First-principles data

Cu7S (P4/nmm, no. 129) by r2SCAN+rVV10, with faces that a learned potential relaxed and DFT didn't → 5 nm particle formation energy from slabs optimized with a machine learning potential rather than DFT 0.044 eV atom⁻¹